First-principles data

tetragonal Tl<sub>2</sub>MgCl<sub>4</sub> (I4/mmm)
functional: HSE06
computed smallest direct gap: 4.98 eV
computed band gap with SOC: 4.54 eV

inverse Heusler Mn<sub>2</sub>RuSi (F-43m)
functional: PBEsol
ρ<sub>ph</sub>(300 K) along the most conductive axis: 26.19 micro-ohm cm

trigonal ordered Mg<sub>0.5</sub>Zn<sub>0.5</sub>O (P3m1)
functional: r²SCAN
theoretical density: 4.28 g/cm^3
E<sub>hull</sub> (compound itself excluded from the hull): 53 meV atom⁻¹
crystal binding energy relative to isolated atoms: 4.47 eV per atom

tetragonal Cu<sub>2</sub>MgSiSe<sub>4</sub> (I-42m)
functional: HSE06
computed E<sub>g</sub>: 2.02 eV

LiNi3O4 (C2/m)
functional: r2SCAN+U
mean free path at which the normalized cumulative κ<sub>ph</sub> reaches 0.5 at 300 K in r²SCAN+U BTE calculations: 45.6 nm
four-phonon contribution to the total scattering rate of heat-carrying phonons at 300 K (BTE, r2SCAN+U): 8.6 %

tetragonal ZnSiBi<sub>2</sub> (I-42d)
functional: r2SCAN+rVV10
hyperbolic bandwidth: 0.00 eV
chroma C*: 3
perceptual lightness L*: 72
a* (redness/greenness): -3
color coordinate b*: 0.0
solar absorptance of a flat surface: 53 %

cubic PoO<sub>2</sub> (Fm-3m)
functional: B3LYP
computed E<sub>g</sub>: 3.03 eV

tetragonal In<sub>4</sub>GeSb<sub>2</sub>Te (I-42m)
functional: Boltzmann equation in r2SCAN+rVV10
coherence fraction κ<sub>C</sub>/(κ<sub>P</sub> + κ<sub>C</sub>) at 300 K from r2SCAN BTE calculations: 1.50 %
ratio of maximum to minimum directional lattice thermal conductivity at 300 K from the Boltzmann transport equation with the r2SCAN functional: 1.11
lattice thermal conductivity along the least conductive direction at 300 K (BTE, r2SCAN): 5.72 W/(m·K)
r2SCAN BTE mode-averaged phonon linewidth normalized by frequency at 300 K: 1.50 %
direction-averaged lattice thermal conductivity κ<sub>L</sub> at 300 K from dispersion-corrected r2SCAN: 6.13 W/(m·K)

rhombohedral Tb<sub>2</sub>CoOs<sub>3</sub> (R-3m)
functional: r²SCAN
volume: 17.4 Å³ per atom

orthorhombic TiNb<sub>5</sub> (Cmmm)
functional: r²SCAN
shear modulus: 32 GPa
Young's modulus (Y): 90 GPa

V2AlN (P63/mmc)
functional: r²SCAN
largest site-resolved magnetic moment: 0.72 Bohr magnetons
magnetisation μ<sub>0M</sub>: 0.00 T
abs((N_↑ − N_↓)/(N_↑ + N_↓)) at E<sub>F</sub>: 0.00 %
ferromagnetic stabilization energy relative to the lowest competing magnetic order: -15 meV per magnetic atom

hexagonal BaRh<sub>6</sub>B<sub>4</sub> (P6/mmm)
functional: r2SCAN, from the optical spectrum
free-carrier plasma energy: 4.37 eV

InAsSe (Pm)
functional: r2SCAN+rVV10
formation energy: -0.38 eV per atom

cubic K<sub>2</sub>Pb<sub>2</sub>O<sub>3</sub> (I2<sub>1</sub>3)
functional: HSE06
computed smallest direct gap: 2.36 eV
computed band gap with SOC: 1.66 eV

tetragonal ordered Ge<sub>0.5</sub>Si<sub>0.5</sub>S<sub>2</sub> (I-4)
functional: r2SCAN, static, by perturbation theory
maximum static SHG coefficient for parallel polarizations: 24.43 pm/V
static Kurtz–Perry effective NLO coefficient d<sub>KP</sub>: 17.88 pm/V

DyAlO<sub>3</sub> perovskite(121) surface
functional: r2SCAN+rVV10
remark: 4f levels left out
IP: 6.74 eV

orthorhombic CaGaP (Cmcm), temperature: 300
functional: Boltzmann equation in r2SCAN
remark: without scattering by electrons; metallic, and in good metals electrons carry most of the heat; the lattice part leaves out scattering by electrons, so may be too high
directionally averaged lattice contribution to the thermal conductivity at 300 K (DFT, r2SCAN): 7.42 W/(m·K)
lattice thermal conductivity along the least conductive direction at 300 K (BTE, r2SCAN): 5.28 W/(m·K)
ratio of maximum to minimum directional lattice thermal conductivity at 300 K from the Boltzmann transport equation with the r2SCAN functional: 1.63

triclinic Sm<sub>3</sub>AuO<sub>6</sub> (P-1)
functional: r2SCANh
remark: 4f moments left out
magnetic moment: 0.00 μ_B/atom

Sc3Sb2Se (P-3m1)
functional: r2SCAN+rVV10, from the optical spectrum
free-carrier plasma energy: 3.39 eV

hexagonal Th<sub>5</sub>CSb<sub>3</sub>(11-20) surface (P6<sub>3</sub>/mcm)
functional: r²SCAN
work function φ: 3.65 eV

tetragonal CsBa<sub>2</sub>Bi<sub>2</sub>O<sub>7</sub> (I4mm)
functional: G0W0@r2SCAN
G0W0 band narrowing at the Fermi level (r2SCAN starting point): -10 %
G0W0 occupied bandwidth (r2SCAN starting point): 6.89 eV
quasiparticle renormalization factor Z at E<sub>F</sub> from G₀W₀ on top of r²SCAN: 0.627

Zr2Co2Pb (P4/mbm), (211) surface
functional: r²SCAN
surface energy per unit area: 1.69 J m-2

LiScF4 (I41/a)
functional: HSE06
Δn at 193 nm (HSE06 bands): 0.008
n(193 nm, HSE06): 1.62

Tl2SnO3 (Pnma)
functional: r²SCAN
volume: 21.9 Å³ per atom